Computed values

bare GaAs(110), surface Ga atom (bonded to 3 As, and to Cl of the adsorbate; 0.5 Å below the adsorbate-free surface's top heavy atom) beside intact adsorbed ZrCl4, coverage 0.74 per nm²
functional: r2SCAN+rVV10
Ga-As bond length (min): 2.43 Å
longest Ga–As bond: 2.44 Å
Ga(surface)-Cl(adsorbate) bond distance: 2.58 Å